Calculated properties

Within one-shot HSE06 on r²SCAN+rVV10 orbitals and geometries, an unsupported 4-cation-layer (101) slab cleaved from ferroelectric o-Hf0.5Zr0.5O2 (Pca21) (polar axis c, Hf and Zr in alternate planes, with 1 × (OH⁻ added on the positive face and H⁺ added on the negative face) per 37 Å² cell) (remark: not checked against measurements; sensitive to the arrangement of H; the k-mesh can miss a band edge) is found to have an ionisation energy EI on the P+ side of 6.84 eV, an IP (P⁻ surface) of 7.05 eV, an electron affinity E_vac − EC on the side with positive bound polarization charge of 1.36 eV, an electron affinity (negative polarization face) of 1.57 eV and a calculated band gap (counting any surface states) of 5.5 eV.